DFT results

| Formula | Symmetry | Case | Theory | Remark | Atomic spin population (Voronoi partitioning) [electrons] |
|---|---|---|---|---|---|
| 4H-SiC | P63mc | Ti on Si's site next to a vacancy of C, 4H polytype, charge +1, spin 1/2, on the hexagonal site of C and the quasi-cubic site of Si, about Cs symmetry, nucleus: Si with 3 C at 1.86 to 1.87 Å, 2.82 Å from the atom with the most spin | PBEsol on HSE06 geometries | - | 0.162 |
| Si (elemental silicon) | - | point defect N$_{\mathrm{i}}$, charge 0, spin 1/2, about Cs symmetry, nucleus: Si with 1 N at 1.78 Å and 4 Si at 2.33 to 2.65 Å, 2.65 Å from the atom with the most spin | DD-PBE0 on HSE06 geometries | - | 0.026 |
| HfO$_{2}$ (hafnium(IV) oxide) | Pca2$_{1}$, No. 29 | H$_{\mathrm{i}}$-H$_{\mathrm{i}}$, charge +1, spin 1/2, about C1 symmetry, nucleus: Hf with 7 O at 2.03 to 2.27 Å, 4.65 Å from the atom with the most spin | r2SCAN on HSE06 geometries | this charge is never the stable one; the electron may be partly the host's own | 0.009 |